{"compound": "a free-standing (111) film of 5 cation layers cut from polar orthorhombic (Pca21) Hf0.5Zr0.5O2", "system": "polar axis c, Hf and Zr in alternate planes, with 4 × (O added as a peroxide) on each face per 45 Å² cell", "method": "r2SCAN+rVV10", "remark": "not checked against measurements; the k-mesh can miss a band edge", "electron affinity E_vac − EC (bulk EC, surface with positive bound polarization charge) [eV]": 2.95, "χ (bulk CBM, P⁻ surface) [eV]": 4.08}
{"compound": "amorphous In-Ga oxide (In:Ga = 2:1)", "system": "O atom (bonded to 3 In; 3.82 Å from the defect) at interstitial H (charge -1; as H on metal; nearest metals In at 1.7 Å, In at 2.7 Å, In at 2.9 Å, In at 3.3 Å and In at 3.4 Å)", "method": "r2SCAN", "remark": "not checked against measurements; a learned potential made the glass; usually not the lowest form at this charge; includes a lasting rearrangement of the glass; without the cell's charged background, about 0.2 eV higher per unit of positive charge; with the core hole its sign may differ", "initial-state ΔBE(O 1s) vs. the O mean in the defect-free film [eV]": 0.06, "defect-induced initial-state shift in the O 1s binding energy of the same atom [eV]": -0.15}
{"compound": "InP", "space_group": "F-43m", "system": "ordered alloy with Mn substituting for 1 of 8 In atoms, charge-neutral In7MnP8 cell with F-43m symmetry, under [111] uniaxial tensile stress, remaining stresses zero", "method": "r2SCAN", "σ_true at 15% tensile strain [GPa]": 12.4, "σ_true at 17.5% tensile strain [GPa]": 13.0, "σ_true at 20% tensile strain [GPa]": 12.8, "σ_true at 22.5% tensile strain [GPa]": 11.2}
{"compound": "rutile SnO2(110) after surface fluorination to a terminal F coverage of 4.7/nm² and a bridging F coverage of 4.7/nm²", "system": "etch step *SnF + *O + HF(g) + H2O(g) → *SnF-F + *O-H + H2O(g), where F is shared with Sn and Sn (HF splitting its H-F bond over SnF and O, with H2O as the proton's relay), 1.29 nm^2 surface supercell", "method": "rev-vdW-DF2//r2SCAN+rVV10", "remark": "not checked against measurements; a barrierless path may exist; a higher saddle may lie on the way; sensitive to the slab's thickness; the products lie above the transition state; the saddle covers only a later part of the step", "activation energy from the initial state [eV]": 0.17, "apparent activation barrier relative to the separated reactants [eV]": -0.88}
{"compound": "Re2/Al(111)", "method": "r2SCAN+rVV10", "remark": "this method missed its lab check; reactions weren't searched for, so a lower one may exist", "ΔE (surface-bond-breaking vs lowest-energy intact configuration) [eV]": -3.19}
{"compound": "Cu-doped CdTe (F-43m, 4.5×10²⁰ cm⁻³, 3.12% of Cd sites substituted)", "system": "without spin-orbit coupling, r2SCAN+rVV10 cell size and shape kept as before doping, periodically spaced neutral dopants", "method": "r2SCAN", "remark": "not checked against measurements", "mean energy of the Cu d level in the valence band (above the valence band edge) [eV]": -0.32, "bottom of the Cu d level in the valence band (above the valence band edge) [eV]": -0.53, "top of the Cu d level in the valence band (above the valence band edge) [eV]": -0.27, "filling of the Cu d level in the valence band [%]": 100, "share on Cu of the Cu d level in the valence band [%]": 30}
{"compound": "amorphous indium gallium zinc oxide with an atomic ratio of In:Ga:Zn = 5:1:6", "system": "In atom (bonded to 5 O at 2.03 to 2.52 Å), quenched sample no. 7, free of defects", "method": "LAK on r2SCAN geometries", "remark": "such values missed their lab check, which had only other elements; a learned potential made the glass", "C_Q(¹¹⁵In) [MHz]": 246}
{"compound": "reaction Mo(N(CH3)2)4* → Mo(CH3NCH2)(N(CH3)2)3* + H* on Si-terminated Mo5Si3(110)", "method": "RPBE//rev-vdW-DF2", "intrinsic activation energy of the surface step, from the adsorbed reactant [eV]": 1.17, "apparent activation barrier, referenced to the gas-phase reactant [eV]": 1.19}
{"compound": "initially clean NiSi(010) (Pnma setting, b the shortest axis) after adsorption of 10.6 S/nm²", "system": "1.13 nm^2 surface supercell", "method": "r2SCAN+rVV10", "remark": "a rebuilt layer, which a real surface needn't reach; the starting surface has a lower form", "pre-modification mean Bader charge, lifted surface Si bonded to 4 added S [e]": 0.30, "mean Bader charge after the modification, lifted surface Si bonded to 4 S of the added atoms [e]": 2.52}
{"compound": "Ta diffusion along the (21-31) twin boundary in hcp Ru", "method": "r2SCAN", "remark": "this method missed its lab check", "E_seg relative to the most stable bulk Ru site (negative = bound) [eV]": -0.58}
{"compound": "4H-SiC", "system": "magnesium atom occupying a silicon lattice site adjacent to a sulfur atom occupying a carbon lattice site (MgSi–SC), 4H polytype, charge +1, spin 1/2, on the quasi-cubic site of C and the quasi-cubic site of Si, about C1 symmetry, nucleus: Si with 4 C at 1.85 to 1.90 Å, 1.85 Å from the atom with the most spin", "method": "PBEsol on HSE06 geometries", "remark": "the isotropic part lacks core polarization", "²⁹Si isotropic hyperfine coupling constant [MHz]": 14.4, "anisotropic HF interaction constant b for ²⁹Si (defined by A∥ = a + 2b) [MHz]": 0.13}
{"compound": "cubic HfN", "space_group": "Fm-3m", "system": "ruthenium atoms randomly occupying hafnium lattice sites, 2.9 defects per 100 lattice sites, i.e. 6% of the Hf sublattice", "method": "PBEsol", "remark": "many defects may have changed form on relaxing", "mass density [g/cm3]": 13.8, "volume change relative to the perfect crystal with the same number of lattice sites (uncertainty at least 0.5 percentage points) [%]": 0.2}
{"compound": "clean Si0.75Ge0.25(001)-2×1, strained to the lattice of Si (−1.0%)", "system": "reaction Sn (adatom) + Si (top layer) → Sn (top layer) + Si (adatom) (an adatom's exchange into the top layer), 2.36 nm² cell", "method": "HSE06-D3(BJ)//r2SCAN+rVV10", "remark": "not checked against measurements; one random arrangement of the alloy", "reaction energy ΔE [eV]": 0.26}
{"compound": "clean Pd(111)", "system": "C atom (in CO; bonded to O, and to 3 Pd of the surface) of reacted Mo(CO)6 (split into C5MoO5 (on Pd) and CO (on Pd)), surface coverage 0.95 nm⁻²", "method": "PBEsol ΔSCF on r2SCAN+rVV10 geometries", "remark": "not checked against measurements; other products may be lower", "C 1s core-level shift (work function of the adsorbate-free surface added) with respect to C bound to O and Mo in gaseous molybdenum hexacarbonyl [eV]": -2.26}
{"compound": "(101) surface of α-cristobalite SiO2 with 4.9 Q³ silanols per nm²", "system": "reaction O-H* + InMe2(dmp) → O-InMe(dmp)* + CH4 (first ligand exchange; dmp = 3-dimethylaminopropyl), slab area 1.63 nm² per cell", "method": "r2SCAN+rVV10", "ZPE contribution to Ea (from the adsorbed state) [eV]": -0.11, "ZPE correction to the TS energy (relative to separated reactants) [eV]": -0.09, "zero-point correction to the adsorption energy of the unreacted molecule [eV]": 0.03, "zero-point vibrational energy (ZPVE) correction to the energy of reaction, from separated reactants to separated products [eV]": 0.00}
{"compound": "the reaction AlH(CH3)2* + Ti(CH3)Cl3* → AlH(CH3)2Cl* + Ti(CH3)Cl2* on Al-terminated Al3Ti(110)", "method": "RPBE//rev-vdW-DF2", "remark": "this method puts whole depositions too far uphill", "reaction energy with each species adsorbed separately [eV]": 0.29}
{"compound": "cubic RuTi", "space_group": "Pm-3m", "system": "gallium diffusion via vacancies, substitutional on the Ti site, paired with a Ti vacancy, chemical potentials limited by the elemental phases or spontaneous vacancy formation, competing compounds neglected", "method": "PBEsol on r2SCAN geometries", "remark": "the same calculation in r2SCAN missed its lab check; an upper bound; diffusion in real samples may be far faster", "Ru-rich activation energy for diffusion via equilibrium vacancies [eV]": 5.05, "Ti-rich activation energy for diffusion via equilibrium vacancies [eV]": 6.56}
{"compound": "the aqueous cleavage of the Si-F bond of Si(OH)3-F by OH⁻", "system": "6 further explicit waters, etchant at 1 mol/L, an alternative to the lowest path found, associative path", "method": "ωB97M-V/C-PCM//B3LYP-D4", "remark": "this method missed its lab check", "maximum Gibbs energy rise from the reactants or any minimum to a later transition state at 25 °C [kJ mol⁻¹]": 65.8}
{"compound": "H-terminated Ge(001)-(2×1) except at the reaction site", "system": "reaction Si2H5* + H* → SiH2* + SiH4(g) (elimination from an adsorbed fragment; the group's SiH3 leaves with the other site's H, and its Si atom bonds to that site) at the two atoms of one dimer (Ge-Si2H5 and Ge-H), periodic surface cell, 2.56 nm²", "method": "r2SCAN+rVV10", "remark": "not checked against measurements", "energy change of reaction, final state = separated products [eV]": 1.19, "reaction energy to the adsorbed products, before desorption [eV]": 0.95, "product desorption energy [eV]": 0.24}
{"compound": "5-atom Ta cluster on the β-Si3N4(10-10) surface with NH2 and NH groups at 4.5 and 4.5 per nm², respectively", "system": "best structure from the search, no reaction with the substrate", "method": "rev-vdW-DF2", "remark": "the same calculation in r2SCAN+rVV10 missed its lab check; may include a change of the surface itself; a much lower form may have been missed; rests on an intact structure that is metastable against reacting with the surface; the flat form may be barely stable, or a saddle; the flat form isn't level", "cluster binding energy per atom vs. separated adatoms on the surface (positive = bound) [eV]": 3.62, "ΔE for detaching one adatom to infinite separation on the surface [eV]": 5.03, "formation energy per atom relative to the bulk metal [eV]": 2.82, "binding energy per atom relative to free atoms (positive = bound) [eV]": 5.44, "E_3 + E_2 − EN (adsorbed clusters, N the total number of atoms) [eV]": 5.88}
{"compound": "amorphous In-Zn oxide (In:Zn = 5:1)", "system": "O atom (neighbours Zn at 1.90 Å (which has 4 O), In at 2.05 Å (5 O), In at 2.21 Å (4 O), In at 2.38 Å (6 O); 2.36 Å from the defect) at an O vacancy (charge 0; the missing O was bonded to 3 In; nearest metals In at 1.8 Å, In at 1.9 Å, In at 2.4 Å, Zn at 3.0 Å and In at 3.8 Å)", "method": "r2SCAN with half a core hole", "remark": "such values missed their lab check; a learned potential made the glass", "E_onset(with defect) − E_onset(without defect) for the same atom's O K-edge absorption [eV]": -0.49, "defect-induced shift of the same atom's O K-edge absorption centroid [eV]": -0.49}
{"compound": "Mn substituting for Ni at the coincidence interface of NiAl(110) with Si-terminated 3C-SiC(111)", "system": "one solute atom per 1.16 nm², matched at 10:14 surface cells, rotated by 10.9°, SiC strained by 1.4% and -0.6%", "method": "RPBE", "remark": "not checked against measurements; an idealized interface, with no sites tried inside the SiC", "segregation energy at the most stable site, relative to a substitutional site in bulk NiAl (negative = favorable segregation) [eV]": -0.86}
{"compound": "tetragonal GaAlSb2", "space_group": "P-4m2", "system": "chromium atom occupying a gallium lattice site (CrGa), alloy with ordered site occupancies", "method": "HSE06", "remark": "this method missed its lab check on levels", "free-to-bound emission linewidth at 300 K (electron capture in charge state 0) [eV]": 0.21}
{"compound": "TaBr5(ads) → TaBr4(ads) + Br(ads) on TaSi2(10-12) (Si termination, Si precoverage 11.8 nm⁻²)", "system": "cell cross-section 1.53 nm^2", "method": "optB88-vdW//rev-vdW-DF2", "remark": "the same calculation in rev-vdW-DF2 missed its lab check on clean surfaces' barriers; the top lies below the separated reactants or products", "intrinsic activation energy of the surface step, from the adsorbed reactant [eV]": -0.01, "apparent activation barrier, referenced to the gas-phase reactant [eV]": -1.52}